Calculated properties

LiFeAl₂O₆ (No. 12), Mn_Fe defect, 1 of 5 replaced by r²SCAN+rVV10 (remark: not the ground state) => substitution energy -0.97 eV
LaV2Si2C (P4/mmm), Al substituting for Si, 1 in 8 by r²SCAN => substitution energy 0.70 eV
V, (111) thin film, around 8 angstroms thick, outermost vanadium swapped out for tungsten by HISS => work function 4.08 eV
Ga₂AlSb₃ (No. 36), (100) face, film 19.4 angstroms in thickness by HSEsol => calculated band gap 1.24 eV
TiMo₃S₄Se₄ (No. 156), Cl_S defect (site 1 of 4), 1 of 16 replaced by r²SCAN+D3(BJ)-ATM => substitution energy 0.98 eV
MgSnZn₂O₄ (No. 8) by DSH => calculated widest gap near the Fermi level 2.675 eV, calculated gap between filled and empty levels 2.675 eV
BaAg₂Zn₂ (No. 139) by r²SCAN => lattice constant a 4.802 Å, lattice constant c 10.04 Å
Pt₃Cu₄ (No. 160) by r²SCAN => formation energy -0.09 eV per atom
Nb₃W₄Mo (No. 99), (110) face, film 9.0 angstroms in thickness by MACE-MPA-0 (machine-learned potential) => surface energy 2.69 J/m²
Sr₂Pt₃Sn (No. 166), Ba_Sr defect, 1 of 8 replaced by r²SCAN => density of states within about 0.4 eV of the Fermi level 0.429 states/eV per atom
CdClI, F_Cl defect in a sheet, 1 of 12 replaced by LDA => substitution energy -1.39 eV
MgNiP (No. 194), Te_P defect, 1 of 8 replaced by r²SCAN => lattice constant a 3.788 Å, lattice constant c 7.474 Å, mean distance from the doped site to its 3 nearest neighbours 2.422 Å, change in volume per atom 4.287 %
Au₃Ag (No. 187), (112̄0) face, film 7.1 angstroms in thickness by LDA (remark: doubtful: it includes the strain energy of another functional's geometry) => surface energy 1.66 J/m²
Co2Ni (I41/amd), (001) surface, 15.5 Å film by GGA-PBEsol => magnetic moment 1.33 μB per atom
YAuO2 (P63/mmc), (10-10) surface, 9.2 Å film by r²SCAN => surface energy 0.82 J/m²
CrPt₇ (No. 225) by LDA (VWN) => density of states within about 0.4 eV of the Fermi level 1.306 states/eV per atom, spin polarisation near the Fermi level 24.35 %, largest spin moment on one atom 2.786 μB
HfTiNiSi₃ (No. 38), (010) face, film 3.7 angstroms in thickness by PBEsol+SOC => density of states within about 0.2 eV of the Fermi level 0.774 states/eV per atom, largest spin moment on one atom 0.854 μB, largest orbital moment on one atom, in size 0.019 μB
CuPS (No. 62) by HSE => density of states within about 0.4 eV of the Fermi level 0.015 states/eV per atom
Ca₂PtAuN (No. 123) by r²SCAN+SOC => density of states within about 0.4 eV of the Fermi level 0.406 states/eV per atom
Cd₂HgZn₂Se₅ (No. 160), (112̄0) face, film 4.2 angstroms in thickness by r²SCAN+D4 (remark: doubtful: it includes the strain energy of another functional's geometry) => surface energy 0.34 J/m²
Ca2AsH (P4/nmm), (100) surface, 8.7 Å film by r²SCAN => surface energy 0.66 J/m²
CsBaIrH₆ (No. 216), (110) face, film 11.7 angstroms in thickness by MACE-MPA-0 (machine-learned potential) => surface energy 0.23 J/m²
Mg2Sc3Hf (P4/mmm), neutral Mg vacancy, 24-atom cell, from the pure elements by GGA-PBEsol => formation energy 1.80 eV
RuRhNi₂ (No. 119), (100) face, film 7.2 angstroms in thickness by r²SCAN+rVV10 => density of states within about 0.2 eV of the Fermi level 1.667 states/eV per atom